First-principles data

Formula; Theory; Remark; Formation energy (against HF(g), SiH4(g) and H2(g)) [eV]
SiHF adsorbed on the Mo(321) surface; RPBE//rev-vdW-DF2; the same calculation in rev-vdW-DF2 missed its lab check; -2.73